Simulation summary

interstitial H near the interface of nitrided SiO2 on Si(110), on the a-SiO2 side, 0.5 Å from interface 1, bonds: 1 N at charge +1, 1 Si at charge -1 by TASK (remark: one site in one model; the H stays a proton, with its electrons on the stack's own atoms; the same calculation in HSE06 missed its lab check) → effective correlation energy U for defect charge q = 0 -0.72 eV
α-cristobalite SiO2(101) with 4.9 single silanols per nm², band of the antisymmetric deformation of CH3 bonded to Si (6 modes per cell) at the reacting site before the step O-SiMe3* + AlMe3 → O-AlMe2* + SiMe4 (earlier: SiMe3(NMe2) binds at O-H and loses NMe2 as HNMe2), 1.6 nm² cell by rev-vdW-DF2 (remark: not checked against measurements) → absolute IR intensity A per cell (E-field perpendicular to the surface) 9.1 km/mol
θ-alumina, diffusion of aluminum-site scandium via aluminum vacancies, path: the lowest for long-range travel along one line, charge -3 by r²SCAN (remark: a rival form or path lies close; not checked against measurements) → minimum eigenvalue of ΔPij = Pij(saddle) − ⟨Pij(ground state)⟩, averaged over orientations, P being the elastic dipole tensor (positive for expansion) -13.8 eV, intermediate principal component of the activation elastic dipole, saddle point minus orientation-averaged ground state (positive if it expands the crystal) 8.2 eV, ΔP_max, largest principal elastic dipole of the transition state after subtracting the orientation-averaged ground-state dipole (positive for dilatation of the crystal) 10.2 eV
adsorbate-free Rh(111) surface, ordered monolayer of the carboxylic acid C7H6O2 (R-COOH → RCOO* + ½ H2, R = phenyl) by rev-vdW-DF2 (remark: this kind of calculation missed its lab check) → grafting density σ with minimum energy per molecule (σ = 3.22, 4.02 or 4.6) 4.02 molecules/nm²
rutile SnO2 (space group P42/mnm), N on O's site next to N on O's site, charge +2, spin 1, about C1 symmetry, nucleus: Sn with 5 O at 2.00 to 2.06 Å and 1 N at 2.26 Å, 3.17 Å from the atom with the most spin by HSE (remark: the isotropic part lacks core polarization) → smallest-magnitude principal value of the ¹¹⁹Sn hyperfine tensor -260 MHz, intermediate-magnitude principal value of the ¹¹⁹Sn hyperfine tensor -262 MHz, largest-magnitude principal value of the ¹¹⁹Sn hyperfine tensor -316 MHz
bare (111) slab of bixbyite-phase In2O3, surface In atom (bonded to 5 O, and to N of the adsorbate; 1.0 Å below the adsorbate-free surface's top heavy atom; one of 2 alike) beside intact adsorbed HfCp(NMe2)3, surface coverage 0.56 nm⁻² by PBEsol ΔSCF on r2SCAN+rVV10 geometries (remark: its lab check passed, but had no case like this; its calibration, in a metal, may not carry over; at best metastable, as a reacted form is lower) → In 3d5/2 BE (vs. E_vac of the adsorbate-free surface, one-point calibration to experiment) 449.38 eV
(0001) face of beta-Si3N4 carrying 6.0 NH2 sites and 6.0 NH sites per nm², band of the antisymmetric Si-N stretch of NH bonded to two Si (2 modes per cell) at the reacting site before the step N-H* + MoF6 → N-MoF5* + HF, simulation cell of 1.5 nm² by rev-vdW-DF2 (remark: such values missed their lab check in r2SCAN+rVV10; other bonds also changed, which the equation doesn't show; less sure, as it couples to atoms that were held) → mean harmonic wavenumber weighted by IR intensity 924 1/cm
InGaZnO4 (IGZO) (space group No. 10), nitrogen substituting for oxygen complexed with tin substituting for indium, with cation ordering, the In site having 6 O at 2.19 Å on average and the O site 1 Ga + 3 In at 2.15 Å on average, spin moment 1 μB at charge +3 and 2 μB at charge +2, metastable form taken at charge +2 by HISS (remark: it has rearranged away from the named sites; one charge is never the lowest (negative U); the pair isn't bound at some charges; this method missed its lab check) → triple donor level (3+/2+) above Ev 3.43 eV, triple donor level (3+/2+) below Ec 0.61 eV
GaAs (gallium arsenide), sulfur substituting for arsenic complexed with silicon substituting for arsenic, ground-state configuration in each charge state by HSE → V_rel (q = 0) -3.8 Å^3, biaxial strain coefficient of the defect formation energy ((001) plane, tensile positive), lowest value over all orientations, charge state 0 18 meV/%, biaxial strain coefficient of the defect formation energy ((001) plane, tensile positive), highest value over all orientations, charge state 0 23 meV/%, rate of change of the formation energy with uniaxial-stress tensile strain along [110], q = 0, lowest value over orientations 7 meV/%, rate of change of the formation energy with uniaxial-stress tensile strain along [110], q = 0, highest value over orientations 11 meV/%
(110) surface of rock salt (Fm-3m) AlN, Δμ(H2O) of -1.0 eV w.r.t. an isolated water molecule at 0 K, minimum-energy termination located by r2SCAN+rVV10 (remark: this method missed its lab check) → γ_surf -0.99 J/m²
amorphous Si40O70 (SiOₓ, x = 1.75), reaction Si-O + HBr → Si-Br + H-O of one molecule with one Si-O bond, one bond chosen for product stability, 1.64 Å long, coordination 4 O at the attacked Si and 2 Si at the leaving O, angle at that O 128° by r2SCAN+rVV10 (remark: not checked against measurements; the glass is a bond-switching model) → insertion energy of the intact molecule from the gas phase to a site beside the bond in the empty glass -0.14 eV
amorphous In-Zn oxide (In:Zn = 5:1), In atom (neighbours O at 2.01, 2.04, 2.09 and 2.19 Å; nearest metal In at 3.25 Å; 2.42 Å from the defect) at an O vacancy (charge +2; the missing O was bonded to 3 In; nearest metals In at 2.3 Å, In at 2.4 Å, In at 2.4 Å, In at 3.2 Å and In at 3.5 Å) by r²SCAN (remark: not checked against measurements; a learned potential made the glass; without the cell's charged background, about 0.2 eV higher per unit of positive charge; with the core hole its sign may differ) → initial-state contribution to the In 1s binding energy shift from the average over In atoms in the defect-free film 0.64 eV, defect-induced initial-state shift in the In 1s binding energy of the same atom 0.74 eV
P-on-Cl defect in suspended monolayer β-ZrNCl by rev-vdW-DF2 (remark: a further charge may be stable) → charge state with the lowest formation energy at midgap EF 0.00 e
surface formed by adsorbing HF on bare rutile GeO2(110) at an areal density of 0.9 nm⁻², cell area 1.07 nm² by r2SCAN+rVV10 (remark: sensitive to the slab's thickness) → average Bader charge on added F atoms coordinated to 1 Ge -0.74 e, d_F-Ge (avg.), added F bound to 1 Ge 1.767 Å
HfZrO4 (HZO) (space group No. 7), lanthanum substituting for zirconium complexed with yttrium substituting for zirconium, polar orthorhombic phase, Hf and Zr in alternate (001) planes, charge -1, spin 1/2, about C1 symmetry, nucleus: Zr with 7 O at 2.05 to 2.21 Å, 3.11 Å from the atom with the most spin by r2SCAN on HSE06 geometries (remark: this charge is never the stable one) → CQ(⁹¹Zr) 12.2 MHz, Voronoi spin population of the atom -0.006 electrons
Y,Mo co-doped antipolar orthorhombic Pbca HfO2 with 6.25% Y and 3.12% Mo on the cation sites, zero pressure, one Hf29Y2MoO64 SQS by HSE06 on r2SCAN+rVV10 geometries (remark: not checked against measurements) → total energy difference with respect to the polar Pca2_1 polymorph -11.2 meV per formula unit